Computed values

According to RPBE//rev-vdW-DF2, the reaction 4 Zn(C2H5)2(g) + MoBr4(g) → Mo(s) + 4 Zn(C2H5)Br(g) + 4 C2H4(g) + 2 H2(g) (remark: this method missed its lab check, putting depositions too far uphill) has an electronic energy of reaction of -0.33 eV, a reaction Gibbs energy at 200 °C with all gaseous species at partial pressures of 1 bar of -4.05 eV, a reaction Gibbs energy at 300 °C with all gaseous species at partial pressures of 1 bar of -4.71 eV and a reaction Gibbs energy at 400 °C with all gaseous species at partial pressures of 1 bar of -5.36 eV.
According to RPBE + harmonic transition-state theory on rescaled r2SCAN geometries and vibrations, interstitial hydrogen diffusion in NiAl (nickel monoaluminide) (No. 221) (no tunneling, under 1 bar of H2, as if the solution stayed dilute and no compound formed) (remark: not checked against measurements) has a log₁₀[Φ/(atoms m⁻¹ s⁻¹)] at 100 °C of 1.2, a log₁₀[Φ/(atoms m⁻¹ s⁻¹)] at 400 °C of 9.4 and a log₁₀[Φ/(atoms m⁻¹ s⁻¹)] at 800 °C of 13.2.
At the vdW-DF2 level, CH2 adsorbed on a bare RuAl(110) slab (coverage 1.00 per nm², intact) (remark: the same calculation in r2SCAN+rVV10 missed its lab check) shows an adsorption energy (negative if bound) of -3.75 eV.
At the r²SCAN level, the (11-22) symmetric tilt boundary about the [1-100] axis in hexagonal close-packed Ti (remark: not checked against measurements; r2SCAN puts another bulk phase lower; the work of separation may be too high; may depend on the cell's size; the boundary is a wide layer) shows a work of separation of the interface of 4.15 J/m².
At the vdW-DF2 level, SH on unpassivated, bare Cu(111) (coverage 1.14 per nm², intact) shows a d_min(S_ads-Cu_surf) of 2.38 Å.
At the RPBE//r2SCAN+rVV10 level, the reaction H* + H* → H2(g) (recombinative desorption) at the two atoms of one dimer (Ge-H and Ge-H) on strained Ge(001)-2x1:H (+1.5% in-plane, negative for compression) (2.64 nm² cell) (remark: r2SCAN+rVV10 missed its lab check on barriers) shows an activation energy barrier (E_a) of 1.86 eV and a ΔE‡_rev (adsorbed products) of 0.97 eV.
According to r²SCAN, an O vacancy holding one H in amorphous In-Si oxide (In:Si = 5:1) (charge -1, with H bonded to In at 1.89 Å, In at 1.98 Å, In at 2.37 Å, and 2.49 Å from the nearest O) (remark: a learned potential made the glass; this method's wavenumbers just missed their lab check) has a highest harmonic vibrational frequency of H of 1336 cm-1 and a Q_B(H) of -0.46 e.
According to HSE06 (relaxed in HSE06), an interstitial O2 molecule in amorphous In-Ga-Zn oxide (In:Ga:Zn = 2:3:1) (at a site beside a void where it rests at charge 0 as a triplet O2 molecule, with O bonded to In at 2.56 Å, and O bonded to no metal) (remark: a learned potential made the glass; not checked against measurements, and a related check on crystals missed; one site in one model) has an effective correlation energy U of -0.23 eV.
At the r²SCAN level, an In atom (bonded to 5 O; 3.96 Å from the defect) at an O vacancy holding one H (charge +1; as H on metal; the missing O was bonded to 3 In; nearest metals In at 2.0 Å, In at 2.3 Å, In at 2.4 Å, In at 3.1 Å and In at 3.6 Å) in amorphous phase of In-Ga-Zn-O with 10:1:1 cation stoichiometry (remark: not checked against measurements; a learned potential made the glass; without the cell's charged background, about 0.2 eV higher per unit of positive charge; with the core hole its sign may differ) shows an In 1s XPS binding energy shift (initial-state approximation) referenced to the mean of all In sites in the defect-free film of 0.17 eV and an In 1s BE shift (initial state only, same atom, defective minus pristine) of 0.02 eV.
According to ωB97M-V//r2SCAN+rVV10, the reaction [C6H5N]H* + Hf(NMe2)4 → [C6H5N]Hf(NMe2)3* + HNMe2 (Hf(NMe2)4 = tetrakis(dimethylamido)hafnium) at a full inhibitor layer of aniline (bound by aniline + OH* → C6H6N* + H2O; 2.3 per nm²), less one molecule per cell, on hydroxylated m-ZrO2(-111) surface (4.5 bridging OH/nm²) (1.33 nm² cell) (remark: not checked against measurements) has a reaction energy with the products still adsorbed, referenced to the separated reactants of -2.71 eV and a reaction energy from the separated reactants to the separated products of -3.06 eV.
According to ωB97M-V/SMD//B3LYP-D4 with 12 explicit outer waters, the aqueous [Cu(CH3O3S)(H2O)3] complex (roughly tetrahedral, singlet, ligand bound by 1 sulfuryl O; ligand, in any protonation state: methanesulfonate) has a combined IAO charge of all outer-sphere H2O molecules of 0.02 e.
According to RPBE//r2SCAN+rVV10, the reaction Sn(CF3COO)* + CF3COOH(g) → Sn(CF3COO)2* + H* (on O) at a top Sn atom (originally bonded to 5 O) on (110)-oriented rutile SnO2 with a bare surface (1.29 nm² cell) (remark: not checked against measurements; a state may be metastable; sensitive to the slab's thickness) has a reaction energy for uptake of the ligand of 0.29 eV.